freestanding (001)-oriented tetragonal HfO2 (P42/nmc) thin film with a thickness of 5 cation layers, 3.6 x 3.6 x 5.2 Å reference cell for hkl, uncovered surfaces
functional: HSE06 on r2SCAN+rVV10 geometries
remark: not checked against measurements; it may have no barrier to the lower form; only metastable
surface energy per unit area (mean of both faces): 1.33 J m-2
energy above the bulk monoclinic (P21/c) polymorph: 576.1 meV per cation
absolute electrostatic potential energy difference between the vacuum regions on either side of the slab: 0.01 eV

a free-standing (211) film of 3 cation layers cut from antipolar orthorhombic (Pbca) ZrO2, indexed on a 10.1 × 5.3 × 5.1 Å cell, bare
functional: PBEsol on r2SCAN+rVV10 geometries
remark: not checked against measurements
surface energy per unit area (mean of both faces): 1.20 J m-2
energy above the bulk monoclinic (P21/c) polymorph: 607.1 meV per cation
relative energy of the parent bulk polymorph, referenced to bulk monoclinic P21/c: 41.0 meV per cation
absolute electrostatic potential energy difference between the vacuum regions on either side of the slab: 0.00 eV

freestanding (001)-oriented tetragonal Hf0.5Zr0.5O2 (P42/nmc) thin film with a thickness of 6 cation layers, indexed with a = 3.6 Å, b = 3.6 Å, c = 5.2 Å, alternating Hf/Zr layers, coverage of 2 H2O per 26 Å² surface cell on each side
functional: one-shot HSE06 on r2SCAN+rVV10 orbitals and geometries
remark: the same calculation in r2SCAN+rVV10 missed its lab check; it may have no barrier to the lower form; only metastable
surface energy per unit area (mean of both faces, relative to the crystal and free H2O at 0 K): -0.06 J m-2
ΔE per adsorbed H2O with respect to the clean film (negative when adsorption is favored): -1.088 eV